First-principles data

## SiH(NMe2)3 adsorbed on β-Si3N4(0001) with 6.0 OH and 6.0 NH per nm², 0.67 intact molecules per nm²
r2SCAN+rVV10 results
remark: the surface is metastable, as it has a lower form
net charge of the adsorbed species by Bader partitioning: 0.12 e
E_vac(after adsorption) − E_vac(before adsorption): -0.71 eV

## amorphous In-Ga-Zn oxide (In:Ga:Zn = 2:1:1), In atom (bonded to 5 O; 3.83 Å from the defect) at interstitial H (charge -1; as H on metal; nearest metals In at 1.7 Å, Zn at 2.3 Å, Ga at 3.0 Å, In at 3.4 Å and In at 3.4 Å)
HSE06 on r2SCAN geometries results
remark: such values missed their lab check, which had only other elements; a learned potential made the glass; usually not the lowest form at this charge
¹¹⁵In C_Q: 151 MHz

## reaction AlH3(N(CH3)3)* → AlH2(N(CH3)3)* + H* on Al/Sc-terminated Al3Sc(111) precovered with 10.3 Sc per nm², 1.16 nm² surface supercell
harmonic transition-state theory on optB88-vdW//rev-vdW-DF2 results
remark: the same calculation in rev-vdW-DF2 missed its lab check on clean surfaces' barriers; the saddle has no imaginary mode on a rigid slab; may be too fast, as any rise to the separated fragments isn't counted
base-10 logarithm of the reactive sticking coefficient at 300 °C: 0.0

## gas-phase reaction SiMe3(NHSiMe3) + HF → SiMe2F(NHSiMe3) + CH4
ωB97M(2)//PBE0-D3(BJ) results
heat of reaction at 298 K (ΔH, negative if exothermic): -161.3 kJ/mol

## InGaZnO₄ in the amorphous state, O atom (bonded to 2 Ga and 1 Zn; 3.30 Å from the defect) at an O vacancy holding one H (charge -1; as H on metal; the missing O was bonded to 2 In, 1 Ga and 1 Zn; nearest metals In at 1.6 Å, In at 2.0 Å, Zn at 2.2 Å, Ga at 3.3 Å and Ga at 3.4 Å)
HSE06 on r2SCAN geometries results
remark: such values missed their lab check; a learned potential made the glass; metals trap two of the electrons, and in HSE06 such forms are almost never as stable as charge +1
electric quadrupole coupling constant C_Q of the O-17 nucleus: 5.69 MHz

## one carbon atom replacing a host atom 5.2 Å beneath the (100) face of ferromagnetic nickel, off-site relaxation of C
BEEF-vdW on rescaled rev-vdW-DF2 geometries results
remark: the same calculation in rev-vdW-DF2 missed its lab check on pure metals
substitution energy with C referenced to gas-phase CH₄ minus 2 H₂ and Ni to ferromagnetic bulk Ni: 3.21 eV

## CHCHO adsorbed on Rh(111)
rev-vdW-DF2 results
shortest C–Rh bond length between adsorbate and surface: 2.09 Å
shortest O–Rh bond length between adsorbate and surface: 2.07 Å
longest C–H bond in the adsorbed species: 1.11 Å
intra-adsorbate C–C bond length: 1.43 Å
d(C–O) in the adsorbate: 1.27 Å

## an isolated pair of neutral Ar and Se atoms, lowest electronic state found, head-on collision, by centre-of-mass energy
scalar-relativistic Hartree-Fock results
remark: not checked against measurements
distance of closest approach at 1 eV: 2.559 Å
distance of closest approach at 3 eV: 2.116 Å
distance of closest approach at 10 eV: 1.629 Å
distance of closest approach at 30 eV: 1.339 Å
distance of closest approach at 100 eV: 1.044 Å
distance of closest approach at 300 eV: 0.768 Å

## pristine Ru(0001), reaction Ru(dmbd)(CO)3 → Ru(dmbd)(CO)2* + CO* (Ru(dmbd)(CO)3 = tricarbonyl(2,3-dimethylbutadiene)ruthenium) at a full inhibitor layer of bis(dimethylamino)dimethylsilane (bound by SiMe2(NMe2)2 → SiC6H17N2* + ½ H2; 1.9 per nm²), 1.57 nm² surface unit cell
rev-vdW-DF2//r2SCAN+rVV10 results
remark: not checked against measurements; the inhibitors move aside, over an unknown barrier; the top may be a constrained point on the way into the layer
apparent activation energy relative to the separated reactants: 0.97 eV

## the reaction Mo(PF)F* → MoF* + PF* on Mo(110)
harmonic transition-state theory on rev-vdW-DF2 results
remark: this method missed its lab check on barriers
log10 k_fwd (s⁻¹) at 200 °C: 3.7
log10 k_fwd (s⁻¹) at 300 °C: 5.3
log10 k_fwd (s⁻¹) at 400 °C: 6.5
log10 of the reverse rate constant in s⁻¹ at 300 °C, per site at unit coverages: 6.1

## gas-phase dissociative electron attachment e⁻ + MoO2(NMe2)2 → MoO2(NMe2)⁻ + NMe2
r2SCAN-D4//ωB97X-D3(BJ) results
remark: not checked against measurements
0 K thermochemical limit for the reaction: 1.95 eV

## polar Pca2₁ phase of HfO₂ with 6.25 cat.% Gd and compensating vacancies on 1.56% of O sites, (111) film, +3% biaxial strain, Hf₃₀Gd₂O₆₃ SQS cell, single domain, axis 1 = long axis, axis 3 ∥ P (fluorite reference)
DFT-PBEsol results
remark: not checked against measurements; functionals disagree widely
effective thin-film piezoelectric coefficient d33,f (substrate-clamped, along the surface normal): 1.00 pm/V

## cleavage of hydrogen from surface-bound SiH₃CH₃, with SiH₂CH₃ and H both staying adsorbed, on CoSi₂(111) terminated by silicon
optB88-vdW//rev-vdW-DF2 results
remark: the same calculation in rev-vdW-DF2 missed its lab check
E_TS − E_IS, with the adsorbed reactant as initial state: 0.50 eV
apparent activation energy relative to the gas-phase reactant: 0.16 eV

## splitting of a free OsO₂Cl₂ molecule into neutral OsOCl₂ and O fragments
CCSD(T)//ωB97X-D3(BJ) results
remark: not checked against measurements; some of this molecule's thresholds have a large triples correction
D_0: 4.74 eV

## the first intermediate in the aqueous cleavage of the Si-N bond of Si(NHSiH3)2F-NHSiH3 (a cluster model of silicon nitride) by H3PO4, 3 further explicit waters, etchant at 1 mol/L, associative path; at this point: adduct
B3LYP-D4/C-PCM results
Si–N distance to the leaving group: 1.754 Å
interatomic distance between Si and O in the new bond: 1.955 Å
angle between the newly formed bond and the leaving-group bond: 91 degrees

## α-quartz SiO₂ (space group P3₂21), Si vacancy adjacent to H in an interstitial position, charge -1, atom: Si with 4 O at 1.56 to 1.66 Å, 2.8 Å from the defect
PBEsol ΔSCF on r2SCAN geometries results
remark: such values missed their lab check; the frozen core may make Si's shifts 10 to 20% too large
Si 2p core-level shift relative to the perfect crystal: -2.00 eV